Nb₂MoNi (P4/mmm, No. 123) | HSE06 (remark: doubtful: it includes the strain energy of another functional's geometry) | formation energy per atom -0.07 eV/atom
LaZnAsN (P6₃mc, No. 186) | LDA (remark: doubtful: it includes the strain energy of another functional's geometry) | formation energy per atom -0.81 eV/atom
CsRbPdSe₂ (C2/m, No. 12) | r2SCAN+SOC | formation energy per atom -1.05 eV/atom
Ca₂ZrSnP₄ (P2/m, No. 10) | MACE-MPA-0 (machine-learned potential) | formation energy per atom -0.83 eV/atom
PbGe₃STe₂Se (Cm, No. 8) | PBEsol | formation energy per atom -0.21 eV/atom
VNbO₄ (Pmma, No. 51) | LDA (remark: doubtful: it includes the strain energy of another functional's geometry) | formation energy per atom -2.69 eV/atom
ordered In₀.₄Al₀.₆P₀.₄As₀.₆ (C2, No. 5) | vdW-DF (remark: doubtful: it includes the strain energy of another functional's geometry) | formation energy per atom -0.49 eV/atom
ZrTiTa3Si4 (P21) | MACE-MPA-0 (machine-learned potential) | formation energy per atom -0.72 eV/atom
MnFe₃Ni₂ (P4mm, No. 99) | HSE06 (remark: doubtful: it includes the strain energy of another functional's geometry) | formation energy per atom -0.05 eV/atom
PbO2 (Pnma) | MACE-MPA-0 (machine-learned potential) | formation energy per atom -0.96 eV/atom [measured: PbO2 (plattnerite, P42/mnm): formation enthalpy = -274.4 kJ/mol, or -0.948 eV/atom (298.15 K)]
ordered Hf₀.₅Zr₂.₅CP (Amm2, No. 38) | HSE06 (remark: doubtful: it includes the strain energy of another functional's geometry) | formation energy per atom -1.21 eV/atom
InScAl₂O₆ (Cm, No. 8) | MACE-MPA-0 (machine-learned potential) | formation energy per atom -2.79 eV/atom
ordered LaIn₀.₂₅Ga₀.₇₅ (R3̄m, No. 166) | HSE06 (remark: doubtful: it includes the strain energy of another functional's geometry) | formation energy per atom -0.63 eV/atom
Zr₂Ta₃Ge₄ (P2₁/c, No. 14) | r2SCAN | formation energy per atom -0.68 eV/atom
In4PAsBiSb (Pm) | PBEsol | formation energy per atom -0.05 eV/atom
MgY₂GeO₆ (R3̄, No. 148) | HSE06 | formation energy per atom -2.94 eV/atom